Simulation summary

Q: What does HSE06 give for the N<sub>i</sub>–O<sub>i</sub> center in elemental silicon-I (overall spin moment 0 μB when the defect charge is +1, 1 μB when it is 0) (remark: one charge is never the lowest (negative U); one vibration describes it poorly; from an extrapolated curve; such barriers missed their lab check, and real ones can be far lower)?
A: The classical capture barrier from the configuration-coordinate curves (electron capture at charge +1) is 0.19 eV.

Q: What does transition-state theory on rev-vdW-DF2//r²SCAN+rVV10 give for the reaction O-AlMe(OiPr)* + NH3 → O-AlMe(NH2)* + iPrOH (co-reactant's ligand exchange; following O-H* + AlMe2(OiPr) → O-AlMe(OiPr)* + CH4; the grafted Al is bonded to one O and one OH of the surface) on α-cristobalite SiO<sub>2</sub>(101) surface with 4.9 single silanol groups/nm² (A<sub>cell</sub> = 1.63 nm²) (remark: r2SCAN+rVV10 missed its lab check on barriers)?
A: The log10 of the rate of crossing the barrier in s⁻¹ (from the gas at 1 Torr, per free site, 100 °C) is 4.3, the log10 of the rate of crossing the barrier in s⁻¹ (from the gas at 1 Torr, per free site, 200 °C) is 3.8, the log10 of the rate of crossing the barrier in s⁻¹ (from the gas at 1 Torr, per free site, 300 °C) is 3.5, the log10 of the rate of crossing the barrier in s⁻¹ (from the gas at 1 Torr, per free site, 400 °C) is 3.3, the log10 of the rate constant of crossing the barrier in s⁻¹ (from the adsorbed state, 100 °C) is 4.7 and the log10 of the rate constant of crossing the barrier in s⁻¹ (from the adsorbed state, 200 °C) is 6.2.

Q: What does DD-RSH-CAM give for the point defect Ta<sub>i</sub> in zinc blende ZnS (F-43m) (remark: a lower state may be missing; spin-orbit coupling matters here, and is left out; less sure for a partly filled d or f shell; this method missed its lab check)?
A: The transition level above valence band (+3/+2) is 1.03 eV, the transition level below conduction band (+3/+2) is 3.07 eV, the transition level above valence band (+2/+1) is 2.91 eV, the transition level below conduction band (+2/+1) is 1.18 eV, the transition level above valence band (+1/-1) is 3.77 eV and the transition level below conduction band (+1/-1) is 0.32 eV.

Q: What does r²SCAN give for Mg on Al's site next to a vacancy of O in rhombohedral LaAlO3 (R-3c) (charge +1)?
A: The Bader charge of O (mean over 4 atoms 2.1 Å from the defect's centre) is -1.52 e, the Bader charge of La (mean over 2 atoms 2.9 Å from the defect's centre) is 2.13 e, the Bader charge of O (one atom 2.9 Å from the defect's centre) is -1.52 e, the Bader charge of La (mean over 2 atoms 3.0 Å from the defect's centre) is 2.13 e, the Bader charge of Al (one atom 3.1 Å from the defect's centre) is 2.48 e and the Bader charge of O (one atom 3.2 Å from the defect's centre) is -1.57 e.